{"formula": "AlBN2", "sg": "P3m1, No. 156", "xc": "GGA-PBE", "lowest optical phonon at the zone centre (negative if imaginary) [cm⁻¹]": 308.3}